Crystal, Space group, System, Functional, Remark, Result, expt.
MoTa2CN2, Pm, -, GGA-PBEsol, -, atomic volume 11.1 Å^3/atom, -
cubic BP, -, "(110) surface plane, 9.6 Å thin film", GGA-PBE, -, E_vac − E_CBM 5.10 eV, -
defect chalcopyrite Ga2ZnTe4, I-4, "neutral vacant Ga site (site 2 of 2), 35-atom host supercell", r²SCAN, -, theoretical maximum gap around the Fermi energy 0.529 eV; theoretical E_gap (HOMO-LUMO) 0.529 eV, "undoped Ga2ZnTe4 (defect chalcopyrite, I-4): band gap 1.35 eV (298 K)"
ZnRu2Ge, P4/mmm, "(110) surface plane, 6.3 Å thin film", r2SCAN+rVV10, doubtful: it includes the strain energy of another functional's geometry, surface energy 2.00 J m-2, -
PbSnCdCl6, P312, -, GGA-PBEsol, -, K_0 38 GPa, -
ZrHfC2, R-3m, "(10-10) surface plane, 3.8 Å thin film", GGA-PBE, -, E_vac − E_CBM 3.13 eV, -
AgYSe2, P3m1, -, HSE06@PBE, -, theoretical minimum direct band gap 2.634 eV, -
hcp Zn, P63/mmc, "(10-10) surface, 11.4 Å film", GGA-PBE, -, D(E) averaged from about 0.4 eV below to about 0.4 eV above E_F 0.282 states/eV per atom, -